At the r²SCAN level, the (010) surface of Cd2HgSSe2 in Cmc21 (7.4 Å film) shows an ionization energy of 5.92 eV. At the r²SCAN level, Pb substituting for Al in Cu2ZnAlSe4 in I-42m (1 in 4) shows a substitution energy E$_{sub}$ of 1.80 eV. At the HSE level, a neutral P vacancy (site 2 of 2) in Al6P2AsSb3 in P3m1 (48-atom cell) shows a theoretical ε(lowest unoccupied) − ε(highest occupied) of 0.000 eV. According to PBEsol+DMFT, CrFe2Al in F-43m has a largest paramagnetic-state d-shell local moment at long times of 2.199 μB and a maximum short-time (τ = 0) d-shell moment of 2.712 μB. According to HSE06+D3, an atomically thin sheet of NbS$_2$Br$_2$ in No. 12 (2 layers) has a theoretical energy band gap of 2.58 eV. At the PET-OMAD-S (machine-learned potential) level, the Sn$_{\mathrm{Si}}$ defect (8-fold site) in CaNi$_4$Si$_6$ in No. 121 (1 in 18) shows a substitution energy E$_{sub}$ of 0.73 eV. At the r²SCAN level, the (11$\bar{2}$0) face of potassium azide in No. 166 (6.2 Å film) shows a surface energy of 0.19 J m-2. According to r2SCAN+D3(BJ), Zr2N2ClI in Pmm2 has an atomic volume of 22.0 Å³ per atom. At the HSE level, Ta$_3$Au$_2$ in No. 139 shows an average DOS within approximately ±0.2 eV of the Fermi level of 0.471 states/eV per atom. According to WC, Y3Ga2SnGe in Cm has an average DOS within approximately ±0.4 eV of the Fermi level of 0.569 states/eV per atom. According to GGA-PBEsol, Zr$_2$AuZn in No. 123 has an average DOS within approximately ±0.4 eV of the Fermi level of 0.942 states/eV per atom. According to r2SCAN-L, the Ag$_{\mathrm{Ir}}$ defect (next to 4 Ir and 4 Ni) in La$_2$Ir$_5$Ni$_5$ in No. 47 (20% Ag) has an average DOS within approximately ±0.4 eV of the Fermi level of 1.040 states/eV per atom.